Simulation summary

compound	theory	result
cubic ZnS (110) deposited on hexagonal AlN (11-20)	r2SCAN+rVV10 with HSE06 band edges	VBM of ZnS relative to AlN 0.69 eV; CBM of ZnS relative to AlN -1.55 eV
Cmce Ba2PdF6(100) on Fm-3m GeTe(100)	r2SCAN+rVV10 with HSE06 band edges	VBM of Ba2PdF6 relative to GeTe -3.03 eV; CBM of Ba2PdF6 relative to GeTe 0.72 eV